First-principles data

[HSEsol] ordered Sc2PSe0.25S0.75 (Fmm2) (remark: doubtful: it includes the strain energy of another functional's geometry): mixing energy relative to Sc2PSe and Sc2PS in the Pmmn structure = 3.349 meV atom⁻¹